Simulation summary

[r2SCAN] Sc2V3O8 [C2/m]: mean atomic volume = 10.8 Å³ per atom